Simulation summary

Calculations on cubic Cu2Al (Fm-3m) with DFT (PBEsol) yield a volume of 15 Å3/atom.
With HISS+SOC, we obtain for monoclinic ordered LaP0.25As0.25Sb0.5 (P2/m) (ε_[001] = +1%, uniaxial) a volume of 32 Å3/atom.